First-principles data

Formula; Space group; Functional; Result
Ta3Rh; Pm-3n; DFT (PBEsol); volume per atom 17 Å³ per atom
ZnBeTe2; I-42d; DFT (r2SCAN); electronic contribution to the dielectric constant from r2SCAN 7.39